DFT results

BrIn5Se5 (Pmn21); r²SCAN+rVV10; B/G ratio: 2.08; longitudinal speed of sound: 3.18 km/s; transverse acoustic velocity: 1.72 km/s; Debye velocity: 1.92 km/s; θ_D: 191 K; minimum lattice thermal conductivity κ_min: 0.41 W m⁻¹ K⁻¹
Ge2PdY (Immm); DFT (r2SCAN); Bader partial charge averaged over Y sites: 1.72 e; Bader partial charge averaged over Pd sites: -0.94 e; Bader partial charge averaged over Ge sites: -0.39 e
CeSb3S6 (P21/m); r²SCAN+rVV10; Bader partial charge averaged over Ce sites: 1.87 e; Bader partial charge averaged over Sb sites: 1.28 e; Bader partial charge averaged over S sites: -0.95 e
Ti4C2SeS (P-6m2); DFT (r2SCAN); shear modulus of elasticity: 133 GPa; Young's modulus E: 320 GPa; ν: 0.20; density: 5.24 g/cm^3; bulk modulus of elasticity: 180 GPa; A^U: 0.06
HfMnZn17 (R3m); DFT (r2SCAN); principal EFG component V_zz at the Hf site: 4.61 ×10²¹ V/m²; EFG asymmetry parameter η at the Hf site: 0.00; Hf quadrupolar coupling magnitude: 376 MHz; highest Hf NQR frequency: 80.6 MHz; principal EFG component V_zz at the Mn site: 2.86 ×10²¹ V/m²; EFG asymmetry parameter η at the Mn site: 0.00
CSTiZr (P-3m1); DFT (r2SCAN); lightness (L*): 72; a* (CIELAB colour): 3; b* coordinate in CIELAB colour space: 10; chroma (C*_ab): 10
Al2CaCu3 (Cmmm); DFT (r2SCAN); calculated E_g: 0.00 eV
Cs4As3 (Cmcm); r²SCAN+rVV10; hole effective mass along the c axis: 2.1 m₀; m_h* (∥ a): 6.0 m₀; hole mass along the b-axis: 6.3 m₀
W7Mo (R-3m); DFT (r2SCAN); Bader partial charge averaged over W sites: -0.02 e; Bader partial charge averaged over Mo sites: 0.16 e
NiO10P2Ti2 (P21/c); r²SCAN+U; electron mass parallel to the b-axis: 12 m₀; electron m* at 2° relative to the a–b plane normal: 15 m₀
PtY3 (Pnma); DFT (r2SCAN); average Bader volume of Y: 23.8 Å^3; average Bader volume of Pt: 40.8 Å^3
Al3Mn4 (C2/m); DFT (r2SCAN); plasma frequency: 3.05 eV; √⟨v_F²⟩: 2.56 ×10⁵ m/s; electrical resistivity times electron MFP: 15.1 ×10⁻¹⁶ Ω m²; minimum plasma frequency: 2.27 eV; maximum Drude plasma frequency: 3.72 eV; ρ_0λ along the best axis: 10.2 ×10⁻¹⁶ Ω m²